First-principles data

Q: What does CCSD(T)//ωB97X-D3(BJ) give for the gas-phase dissociative ionization e⁻ + InMe(NMe3) → InMe + NMe3⁺ + 2 e⁻ (remark: not checked against measurements)?
A: The thermodynamic threshold energy at 0 K is 8.32 eV.

Task: estimate the ωB97M-V//ωB97X-D3(BJ) result for the gas-phase dissociative electron attachment e⁻ + BCl2(NSi2H6) → BCl(NSi2H6)⁻ (rearranged) + Cl (remark: not checked against measurements).
Answer: thermodynamic threshold energy at 0 K 2.54 eV

Q: What does B2GP-PLYP-D3(BJ)//ωB97X-D3(BJ) give for the gas-phase dissociative ionization e⁻ + Rh(EtCp)(cod) → Rh(EtCp)⁺ + cod + 2 e⁻ (cod: 1,5-cyclooctadiene) (remark: not checked against measurements)?
A: The thermodynamic threshold energy at 0 K is 10.42 eV.

Q: What does PBE0-D3(BJ)//ωB97X-D3(BJ) give for the gas-phase dissociative electron attachment e⁻ + Al(NEt2)2 → Al(NEt2) + NEt2⁻ (remark: not checked against measurements)?
A: The thermodynamic threshold energy at 0 K is 1.35 eV.

Task: estimate the PBE0-D3(BJ)//ωB97X-D3(BJ) result for the gas-phase dissociative ionization e⁻ + GeMe3(O2CH) → GeMe2(O2CH) + CH3⁺ + 2 e⁻ (remark: not checked against measurements).
Answer: thermodynamic threshold energy at 0 K 13.38 eV

Task: estimate the r2SCAN-D4//ωB97X-D3(BJ) result for the gas-phase dissociative ionization e⁻ + Hf(NH2)(NMe2)2 → Hf(NH2)(NMe2)⁺ + NMe2 + 2 e⁻ (remark: not checked against measurements).
Answer: thermodynamic threshold energy at 0 K 9.69 eV

Task: estimate the B2GP-PLYP-D3(BJ)//ωB97X-D3(BJ) result for ion-pair production in the gas phase (e + BBrI → BBr⁺ + I⁻ + e) (remark: not checked against measurements).
Answer: thermodynamic threshold energy at 0 K 8.64 eV

Task: estimate the PBE0-D3(BJ)//ωB97X-D3(BJ) result for ion-pair production in the gas phase (e + SF4 → SF3⁺ + F⁻ + e) (remark: not checked against measurements).
Answer: thermodynamic threshold energy at 0 K 9.11 eV

Q: What does ωB97M-V//ωB97X-D3(BJ) give for the gas-phase dissociative electron attachment e⁻ + Ir(MeCp)(cod) → Ir(cod)⁻ + MeCp (cod: 1,5-cyclooctadiene) (remark: not checked against measurements)?
A: The thermodynamic threshold energy at 0 K is 4.67 eV.

Task: estimate the CCSD(T)//ωB97X-D3(BJ) result for Cl atom elimination from LaCl2I upon gas-phase electron capture to leave the LaClI⁻ anion (remark: not checked against measurements).
Answer: thermodynamic threshold energy at 0 K 3.72 eV

Q: What does PBE0-D3(BJ)//ωB97X-D3(BJ) give for the electron-induced breakup of a free WH6 molecule into structurally rearranged WH5⁺, a neutral hydrogen atom and 2 outgoing electrons (remark: not checked against measurements)?
A: The thermodynamic threshold energy at 0 K is 11.16 eV.

Q: What does ωB97M-V//ωB97X-D3(BJ) give for ion-pair production in the gas phase (e + PdH2 → PdH⁺ + H⁻ + e) (remark: not checked against measurements; a species has a lower, rearranged form)?
A: The thermodynamic threshold energy at 0 K is 8.86 eV.